Q: What does DFT (r2SCAN) give for monoclinic ordered Sn₀.₁₂₅Ge₀.₁₂₅Si₀.₇₅O₂ (space group C2) (remark: doubtful: it includes the strain energy of another functional's geometry)?
A: The energy of mixing ΔE_mix (reference states: GeSi₃O₈ and SnSi₃O₈, both in space group C2) is 0.656 meV atom⁻¹.

Task: estimate the optB88-vdW result for triclinic ordered Zn₀.₅Cd₀.₅SnAsP (space group P1).
Answer: average volume per atom 27 A^3/atom

Task: estimate the MACE-MPA-0 (machine-learned potential) result for neutral V_{Se} in a sheet of ordered GaSe₀.₅S₀.₅ (32-atom supercell, elemental reference states).
Answer: ΔE_f 2.4 eV

Task: estimate the hybrid DFT (HSE06) result for a neutral Al-on-Sc antisite in ScAlO3 (space group R3c) (40-atom cell).
Answer: computed widest band gap in the vicinity of the Fermi level 6.656 eV and computed HOMO-LUMO gap 6.656 eV

Task: estimate the vdW-DF2 result for a neutral S-on-Se antisite (next to 2 Ge and 1 Sn) in SnGeSSe (space group Pm) (32-atom cell, from the pure elements) (remark: doubtful: it includes the strain energy of another functional's geometry).
Answer: ΔE_f -0.5 eV

Q: What does r2SCAN+rVV10 give for Cu_{Cd} in orthorhombic MgCdZnO₃ (space group Imm2) (substituted fraction x = 1/5) (remark: doubtful: it includes the strain energy of another functional's geometry)?
A: The energy of substitution is 1.4 eV.

Task: estimate the AM05 result for a (0001)-oriented surface of α-quartz GeO₂ (d_slab = 5.7 Å).
Answer: specific surface energy 1.6 J/m2

Q: What does DFT (r2SCAN) give for rhombohedral Sn₂Si₂GeC₃ (space group R3m)?
A: The density of states N(E) averaged over approximately E_F ± 0.4 eV is 0.230 states/eV per atom.

In experiments on undoped SnS2 (hexagonal, P-3m1), the band gap is 2.3 eV.
Q: What does PBE+D3(BJ) give for P_{S} in 2H-SnS₂ (space group P-3m1) (-1.6% equibiaxial strain parallel to (0001), P doping level 5.56%) (remark: doubtful)?
A: The computed widest band gap in the vicinity of the Fermi level is 0.942 eV.

Q: What does SevenNet-0 (machine-learned potential) give for neutral Si_{Mg} in trigonal MgSiN₂ (space group P3m1) (36-atom supercell, elemental reference states)?
A: The ΔE_f is -0.1 eV.

Task: estimate the DFT (r2SCAN) result for the (110) surface of B2 CoFe (space group Pm-3m) (5.9 Å film).
Answer: vacuum work function 4.9 eV

Task: estimate the DFT (PBEsol) result for monoclinic AlInGa₄As₆ (space group Cm).
Answer: unit-cell edge length a 7.021 Å, unit-cell edge length b 12.16 Å, lattice constant c 7.021 Å, crystallographic density D_x 5.117 g cm⁻³, average distance from each atom to its closest neighbor 2.461 Å and interaxial angle β in the conventional cell 109.6 °

Task: estimate the DFT (PBEsol) result for Ge_{Ga} (site 1 of 2) in rhombohedral ordered Al₀.₅In₀.₅GaS₃ (space group R3) (substituted fraction x = 1/6).
Answer: unit-cell edge length a 6.222 Å, lattice constant c 16.88 Å, average of the 6 shortest interatomic distances from the doping site 2.539 Å and relative variation of the volume per atom 0.904 %

Q: What does DFT (PBE) give for Al_{Si} (site 5 of 11) in trigonal PbSi₁₁ (space group P3m1) (substituted fraction x = 1/44)?
A: The density of states N(E) averaged over approximately E_F ± 0.4 eV is 0.070 states/eV per atom.

Q: What does MACE-MPA-0 (machine-learned potential) give for orthorhombic TaWGe₂Si₂ (space group Amm2)?
A: The average volume per atom is 15 A^3/atom.

Task: estimate the PBE+D3(BJ) result for a sheet of H2CuSO5 (space group P-1) (1 layer).
Answer: vertical height h between the lowest and highest atoms 5.549 Å, unit-cell edge length a 4.692 Å and unit-cell edge length b 7.179 Å